Crystal & System & Method & Remark & Isotropic ¹¹⁹Sn hyperfine coupling a [MHz] & Axial ¹¹⁹Sn hyperfine coupling b (A∥ = a + 2b) [MHz] \\
\hline
cassiterite (SnO$_2$) & Ni$_{\mathrm{Sn}}$, charge -2, spin 1, about D2h symmetry, nucleus: Sn with 6 O at 2.01 to 2.10 Å, 3.14 Å from the atom with the most spin, mean of 2 alike & r²SCAN on HSE06 geometries & the isotropic part lacks core polarization & 52.3 & 1.20 \\